Computed values

BeTiB [P-6m2] / rSCAN / DOS within ~0.2 eV of EF 0.367 states/eV per atom / Fermi velocity averaged over the Fermi surface 5.113 10⁵ m/s
trigonal HfMoCN(11-20) slab [P3m1, #156], 5.9 Å thick layer / PBEsol / DOS within ~0.2 eV of EF 0.606 states/eV per atom
Mo [Im-3m], (110) surface, 4.4 Å film / LDA / DOS within ~0.2 eV of EF 1.052 states/eV per atom
pyrite IrO2(110) slab, 5.2 Å thick layer / r2SCAN (remark: doubtful: the cells may differ in a second way, such as a distortion that only some of them made, so their differences needn't come from the stated change) / DOS within ~0.2 eV of EF 0.312 states/eV per atom
CaSi, (100)-oriented film, ~11 Å thick, outermost Ca replaced by Ba / LDA / DOS within ~0.2 eV of EF 0.718 states/eV per atom
IrCuAl2 [P4/mmm], (110) surface, 8.4 Å film / PBE (remark: doubtful) / DOS within ~0.2 eV of EF 0.413 states/eV per atom
khatyrkite (Al2Cu), (100)-oriented surface, 5.9 Å thick layer / PW91 / DOS within ~0.2 eV of EF 0.394 states/eV per atom
CuAl4, (001)-oriented film, t_film ≈ 12 Å, surface ∥ parent {311}_cubic / PBEsol / DOS within ~0.2 eV of EF 0.402 states/eV per atom